Calculated properties

the La-Zn compound La5Zn14 (No. 65) was studied in DFT (PBE), where its volume equals 21.9 Å³ per atom.